Calculated properties

Task: estimate the ωB97M-V/SMD//B3LYP-D4 result for the first transition state in the aqueous cleavage of the Si-Sb bond of SiF3-SbH2 (a cluster model of antimony-doped silicon) by HF (3 further explicit waters, etchant at 1 mol/L, associative path; at this point: Si-F forms and H transfer).
Answer: Wiberg index of the scissile Si–Sb bond to the leaving group 0.97, intrinsic atomic orbital (IAO) charge on the Si center 1.61 e, IAO partial charge of the leaving antimony atom 0.25 e and WBI(Si–F, forming) 0.14

Q: What does ωB97M-V/SMD//B3LYP-D4 give for the first transition state in the aqueous cleavage of the Si-Sb bond of SiF3-SbH2 (a cluster model of antimony-doped silicon) by HF2⁻ (3 further explicit waters, etchant at 1 mol/L, associative path; at this point: Si-F forms)?
A: The Wiberg index of the scissile Si–Sb bond to the leaving group is 0.96, the intrinsic atomic orbital (IAO) charge on the Si center is 1.61 e, the IAO partial charge of the leaving antimony atom is 0.24 e and the WBI(Si–F, forming) is 0.17.